r²SCAN-D4//ωB97X-D3(BJ) run on the gas-phase dissociative ionization e⁻ + CrO2H(OiPr) → CrO2(OiPr)⁺ (rearranged) + H + 2 e⁻ (remark: not checked against measurements) finished: 0 K thermochemical threshold energy = 10.47 eV
ωB97M-V//ωB97X-D3(BJ) run on gas-phase dissociative ionization e⁻ + Si(NH2)(NMe2) → Si(NMe2) + NH2⁺ + 2 e⁻ (remark: not checked against measurements) finished: 0 K thermochemical threshold energy = 15.39 eV
r²SCAN-D4//ωB97X-D3(BJ) run on the gas-phase dissociative electron attachment e⁻ + n-C3F7OCF=CF2 → CF3CFCF2OCFCF2⁻ (rearranged) + F, parent molecule: perfluoro(propyl vinyl ether) (remark: not checked against measurements) finished: 0 K thermochemical threshold energy = 1.48 eV
r²SCAN-D4//ωB97X-D3(BJ) run on gas-phase DEA pathway of SnF₃(NH₂) with SnF₃⁻ as the ionic fragment and NH₂ as the neutral fragment (remark: not checked against measurements) finished: 0 K thermochemical threshold energy = -1.12 eV
CCSD(T)//ωB97X-D3(BJ) run on reaction AlH₃(OH₂)(g) + e⁻ → AlH₃⁻(g) + H₂O⁺(g) + e⁻ (remark: not checked against measurements) finished: 0 K thermochemical threshold energy = 12.92 eV
CCSD(T)//ωB97X-D3(BJ) run on gas-phase DEA reaction InHI + e⁻ → InI⁻ + H (remark: not checked against measurements) finished: 0 K thermochemical threshold energy = 0.15 eV
CCSD(T)//ωB97X-D3(BJ) run on gas-phase ion-pair formation e⁻ + C5Me5 → C9H12⁺ (SMILES CC1=C(C)C(C)=C(C)[C]1) + CH3⁻ + e⁻, parent molecule: pentamethylcyclopentadienyl radical (remark: not checked against measurements; a ground state's spin is unsure) finished: 0 K thermochemical threshold energy = 11.72 eV
B2GP-PLYP-D3(BJ)//ωB97X-D3(BJ) run on the gas-phase dissociative electron attachment e⁻ + 4-FC6H4NH2 → C6H6N (SMILES Nc1cc[c]cc1) + F⁻, parent molecule: 4-fluoroaniline (remark: not checked against measurements) finished: 0 K thermochemical threshold energy = 2.05 eV
ωB97M-V//ωB97X-D3(BJ) run on the gas-phase dissociative electron attachment e⁻ + ReO(OH) → ReO + OH⁻ (remark: not checked against measurements; a ground state's spin is unsure; lacks the spin-orbit correction) finished: 0 K thermochemical threshold energy = 3.35 eV
ωB97M-V//ωB97X-D3(BJ) run on gas-phase dissociative attachment (e + PH(SiH₃) → SiH₃⁻ + PH) (remark: not checked against measurements) finished: 0 K thermochemical threshold energy = 1.44 eV
PBE0-D3(BJ)//ωB97X-D3(BJ) run on gas-phase dissociative ionization e⁻ + MoO2(acac) → MoO2 + acac⁺ (rearranged) + 2 e⁻, acac: acetylacetonato (remark: not checked against measurements) finished: 0 K thermochemical threshold energy = 13.54 eV
PBE0-D3(BJ)//ωB97X-D3(BJ) run on gas-phase dissociative ionization e⁻ + SnMe3(OH) → SnMe2(OH) + CH3⁺ + 2 e⁻ (remark: not checked against measurements) finished: 0 K thermochemical threshold energy = 12.82 eV
PBE0-D3(BJ)//ωB97X-D3(BJ) run on the gas-phase dissociative ionization e⁻ + CoBr → Co + Br⁺ + 2 e⁻ (remark: not checked against measurements; the double hybrid and the other functionals disagree; includes a large, rough spin-orbit shift) finished: 0 K thermochemical threshold energy = 15.14 eV
PBE0-D3(BJ)//ωB97X-D3(BJ) run on gas-phase DEA reaction CBrI₃ + e⁻ → CBrI₂⁻ + I (remark: not checked against measurements) finished: 0 K thermochemical threshold energy = -0.75 eV
PBE0-D3(BJ)//ωB97X-D3(BJ) run on gas-phase dissociative attachment (e + SeO₂(OH)₂ → OH⁻ + SeO₂(OH)) (remark: not checked against measurements) finished: 0 K thermochemical threshold energy = 1.10 eV
CCSD(T)//ωB97X-D3(BJ) run on gas-phase dissociative electron attachment e⁻ + SiCl(NMe2) → SiCl + NMe2⁻ (remark: not checked against measurements) finished: 0 K thermochemical threshold energy = 3.58 eV
ωB97M-V//ωB97X-D3(BJ) run on gas-phase dissociative electron attachment e⁻ + MoO(Me-amd)2 → MoO(Me-amd) + Me-amd⁻, Me-amd: N,N'-dimethylacetamidinato (remark: not checked against measurements) finished: 0 K thermochemical threshold energy = 3.01 eV
ωB97M-V//ωB97X-D3(BJ) run on ion-pair production in the gas phase (e + TiOF → TiO⁺ + F⁻ + e) (remark: not checked against measurements) finished: 0 K thermochemical threshold energy = 9.38 eV
PBE0-D3(BJ)//ωB97X-D3(BJ) run on gas-phase dissociative ionization e⁻ + GeMeBr → GeBr + CH3⁺ + 2 e⁻ (remark: not checked against measurements) finished: 0 K thermochemical threshold energy = 12.62 eV
r²SCAN-D4//ωB97X-D3(BJ) run on gas-phase ion-pair formation e⁻ + HfCl3(OiPr) → HfCl2(OiPr)⁺ + Cl⁻ + e⁻ (remark: not checked against measurements) finished: 0 K thermochemical threshold energy = 8.69 eV
ωB97M-V//ωB97X-D3(BJ) run on gas-phase dissociative ionization e⁻ + GeMe2F2 → GeMe2F + F⁺ + 2 e⁻ (remark: not checked against measurements) finished: 0 K thermochemical threshold energy = 23.13 eV
B2GP-PLYP-D3(BJ)//ωB97X-D3(BJ) run on the gas-phase dissociative electron attachment e⁻ + NbS2 → NbS + S⁻ (remark: not checked against measurements) finished: 0 K thermochemical threshold energy = 3.20 eV
r²SCAN-D4//ωB97X-D3(BJ) run on gas-phase DEA reaction CHBr + e⁻ → CBr⁻ + H (remark: not checked against measurements; a ground state's spin is unsure) finished: 0 K thermochemical threshold energy = 1.79 eV
B2GP-PLYP-D3(BJ)//ωB97X-D3(BJ) run on e + SnF₂Cl₂ → Cl + SnF₂Cl+ + 2e (dissociative ionization, gas phase) (remark: not checked against measurements) finished: 0 K thermochemical threshold energy = 13.05 eV
r²SCAN-D4//ωB97X-D3(BJ) run on CH₂FCF + F⁻ channel of DEA to gaseous CH₂FCF₂, parent molecule: 1,1,2-trifluoroethyl radical (remark: not checked against measurements) finished: 0 K thermochemical threshold energy = 1.62 eV
PBE0-D3(BJ)//ωB97X-D3(BJ) run on gas-phase DEA pathway of GaCl(OH) with GaCl⁻ as the ionic fragment and OH as the neutral fragment (remark: not checked against measurements) finished: 0 K thermochemical threshold energy = 1.77 eV
B2GP-PLYP-D3(BJ)//ωB97X-D3(BJ) run on gas-phase dissociative ionization e⁻ + CH2NMe2 → NMe2⁺ + CH2 + 2 e⁻, parent molecule: dimethylaminomethyl radical (remark: not checked against measurements; a ground state's spin is unsure; the ion is taken intact, though it has a lower isomer) finished: 0 K thermochemical threshold energy = 12.88 eV
PBE0-D3(BJ)//ωB97X-D3(BJ) run on the gas-phase ion-pair formation e⁻ + In(iPr)2 → In(iPr)⁺ + iPr⁻ + e⁻ (remark: not checked against measurements) finished: 0 K thermochemical threshold energy = 7.65 eV
B2GP-PLYP-D3(BJ)//ωB97X-D3(BJ) run on e + RhO(OH) → O + Rh(OH)+ + 2e (dissociative ionization, gas phase) (remark: not checked against measurements; a ground state's spin is unsure) finished: 0 K thermochemical threshold energy = 12.75 eV
r²SCAN-D4//ωB97X-D3(BJ) run on gas-phase ion-pair formation e⁻ + AlCl(OMe) → AlCl⁻ + OCH3⁺ (rearranged) + e⁻ (remark: not checked against measurements) finished: 0 K thermochemical threshold energy = 10.04 eV
r²SCAN-D4//ωB97X-D3(BJ) run on gas-phase dissociative ionization e⁻ + InF3(OMe2) → InF3⁺ + Me2O + 2 e⁻ (remark: not checked against measurements) finished: 0 K thermochemical threshold energy = 13.76 eV
r²SCAN-D4//ωB97X-D3(BJ) run on gas-phase ion-pair formation e⁻ + SiH3(StBu) → SiH3⁻ + StBu⁺ (rearranged) + e⁻ (remark: not checked against measurements) finished: 0 K thermochemical threshold energy = 8.39 eV